Simulation summary

- SrTiO₃ (strontium titanium oxide) (P2₁/m), (100) surface, 10.8 Å thick layer: LDA+U (remark: doubtful: it includes the strain energy of another functional's geometry) specific surface energy 1.0 J/m^2
- Rh₃V (Pm-3m), (311) surface, 6.8 Å thick layer: DFT-r2SCAN specific surface energy 2.8 J/m^2
- Pd2ZnIn (Fm-3m), (110) surface, 8.9 Å film: MACE-MPA-0 (machine-learned potential) specific surface energy 0.9 J/m^2
- GaIn₄As₅ (I-4), (100) surface, 19.0 Å thick layer: DFT-r2SCAN specific surface energy 0.9 J/m^2
- Ni₂PdFe₂ (P4/mbm), (100) surface, 6.7 Å thick layer: PBEsol+SOC specific surface energy 2.2 J/m^2
- ZnCdSSe (Pm), (010) surface, 18.1 Å thick layer: Stillinger-Weber (force field) specific surface energy 0.9 J/m^2
- RhTi₂Si₂ (P4/mbm), (100) surface, 6.1 Å thick layer: optB86b-vdW (remark: doubtful: it includes the strain energy of another functional's geometry) specific surface energy 2.5 J/m^2
- Mo8Ru (I4/mmm), (110) surface, 19.8 Å film: PET-OMAD-S (machine-learned potential) specific surface energy 3.1 J/m^2
- Sc₂SbBi (Pbcm), (100) surface, 8.3 Å thick layer: DFT-PBEsol specific surface energy 1.0 J/m^2
- Cu₄Ag₃ (Cm), (010) surface, 4.1 Å thick layer: DFT-PBEsol specific surface energy 1.5 J/m^2
- YScCr2O8 (I-4m2), (100) surface, 6.9 Å film: DFT-PBEsol specific surface energy 0.5 J/m^2
- Sn₂Cu₄Sr (I4/mcm), (101) surface, 14.0 Å thick layer: r2SCAN+SOC (remark: doubtful: it includes the strain energy of another functional's geometry) specific surface energy 1.0 J/m^2
- AlAuCa (P4/nmm), (100) surface, 10.7 Å thick layer: r2SCAN+SOC specific surface energy 1.0 J/m^2
- In₄Sr₃Ge₂ (C2/m), (110) surface, 4.3 Å thick layer: PET-OMat-S (machine-learned potential) specific surface energy 0.5 J/m^2
- Ba4LaO5 (I4), (100) surface, 17.1 Å film: DFT-PBEsol specific surface energy 0.6 J/m^2
- Al₄PdSi (I4₁/amd), (110) surface, 8.4 Å thick layer: DFT-r2SCAN specific surface energy 1.1 J/m^2